Computed values

When H_i in the interface region of Al2O3 on In-terminated InAs(001) (2.1 Å into the InAs from interface 2, the lower cation-terminated (001) face of InAs against Al2O3, bonded to 1 As at charge +1, bonded to 1 In at charge -1) is calculated with r2SCAN (remark: one site in one model; shallow levels aren't counted; includes a wider rearrangement of the stack), the stable charge state across the InAs band gap is 1 e.